Simulation summary

Cd3Se2Te (space group P3m1); PBEsol; calculated gap between filled and empty levels: 0.061 eV
FeCoNi (space group Imm2), (010) surface, 8.8 Å film; PBEsol; mean distance to the nearest neighbour: 2.433 Å; distance between the film's outermost nuclei: 6.992 Å; shortest distance between two atoms: 2.417 Å
cubic germanium(II) telluride(100) surface, 12.0-Å-thick slab; LDA; surface energy: 0.30 J/m2
NbWTe4 (space group Cm), sheet, 4 layers; r2SCAN; work function: 5.04 eV
ordered FeGe0.5Si0.5 (space group P2_1); PBE; volume: 11.9 Å³/atom
zinc-blende CuCl (space group F-43m), (110) surface, 9.4 Å film; r2SCAN; mean distance to the nearest neighbour: 2.265 Å; distance between the film's outermost nuclei: 8.010 Å; shortest distance between two atoms: 2.227 Å
hexagonal germanium oxide(0001) surface, 5.7-Å-thick slab; PBEsol; electron affinity: 6.06 eV
AgIn(11-20) surface (space group P-6m2), 9.5-Å-thick slab; PBE (remark: doubtful); density of states within about 0.2 eV of the Fermi level: 0.344 states/eV per atom
B1 caesium chloride(110) surface, 9.8-Å-thick slab; PBEsol+D3(BJ) (remark: doubtful: it includes the strain energy of another functional's geometry); surface energy: 0.34 J/m2
Hf2Zr2N3 (space group R3m), neutral Zr vacancy (3-fold site), under -0.8% of biaxial strain in the (0001) plane (on the ordered crystal's own axes), 28-atom cell, from the pure elements; PBE; formation energy: 3.10 eV
gamma-phosphorus(V) nitride(100) surface, 5.2-Å-thick slab; SevenNet-0 (machine-learned potential); surface energy: 1.47 J/m2
MgFeB4(11-20) surface (space group P6/mmm), 9.0-Å-thick slab; PBEsol; calculated band gap: 0.00 eV